First-principles data

Task: estimate the r2SCAN meta-GGA result for Sr3HfSn2O9 in Cmmm.
Answer: E_f -2.9 eV/atom

Task: estimate the WC result for CuS in P4₂/mmc, tetragonal (+1.6% [100] uniaxial strain, lateral dimensions fixed).
Answer: density of states within about 0.2 eV of the Fermi energy 0.381 states/eV per atom and average electron speed at the Fermi level 6.381 10⁵ m/s

Q: What does DFT (PBEsol) give for VTaC₂ in P6̄, hexagonal (using the TaNbC₂ cell parameters)?
A: The theoretical energy gap is 0.0 eV.

Q: What does PET-MAD-S 1.6 (machine-learned potential) give for VNbSi₂ in Pmmm, orthorhombic?
A: The lowest Γ-point phonon frequency excluding acoustic modes (imaginary reported as negative) is -163.2 1/cm.

Task: estimate the SevenNet-0 (machine-learned potential) result for ordered Ga₀.₇₅Al₀.₂₅As in Cm, monoclinic.
Answer: cell volume per atom 24 Å^3/atom

Task: estimate the DFT (PBE) result for Pt2ZnSn in F-43m (at 8 GPa).
Answer: density of states within about 0.2 eV of the Fermi energy 0.457 states/eV per atom and average electron speed at the Fermi level 7.399 10⁵ m/s

Task: estimate the DFT (PBEsol) result for GaInSe₃ in C2/m, monoclinic.
Answer: density 5.732 g/cm³, average nearest-neighbor distance 2.561 Å, cell parameter a 16.44 Å, b 3.977 Å, cell parameter along the c axis 7.674 Å and angle β between the conventional lattice vectors a and c 103.3 °

Q: What does PBE0 give for ordered Cd₀.₅Hg₀.₅Se in P4̄m2, tetragonal?
A: The theoretical direct gap Eg,dir is 0.918 eV.